{"compound": "hydroxylated (101) surface of α-cristobalite SiO₂, 4.9 OH nm⁻², all single silanols", "system": "reaction CoCp(CO)2 → Co(C5H5)(CO)* + CO (neutral ligand's displacement), 1.63 nm² surface cell", "method": "transition-state theory on HSE06-D3(BJ)//r2SCAN+rVV10", "remark": "not checked against measurements; the products lie above the transition state", "common logarithm of the barrier-crossing frequency per free site, in s⁻¹, from the gas at 1 Torr and 100 °C": -13.0, "common logarithm of the barrier-crossing frequency per free site, in s⁻¹, from the gas at 1 Torr and 200 °C": -10.1, "common logarithm of the barrier-crossing frequency per free site, in s⁻¹, from the gas at 1 Torr and 300 °C": -8.1, "common logarithm of the barrier-crossing frequency per free site, in s⁻¹, from the gas at 1 Torr and 400 °C": -6.8, "log k (base 10, s⁻¹) referenced to the adsorbed state, T = 100 °C": -10.3, "log k (base 10, s⁻¹) referenced to the adsorbed state, T = 200 °C": -5.3}